At the r2SCANh level, Sr24TiGe7O40 (Imm2) shows a calculated energy band gap of 4.42 eV.
At the the study of doping limits (r2SCAN+rVV10, against HSE06's band edges) level, Cu2MgP2S6 (No. 146) shows a p-type pinning energy relative to the VBM of 0.22 eV and an E_CBM − E_pin for n-type doping of 2.11 eV.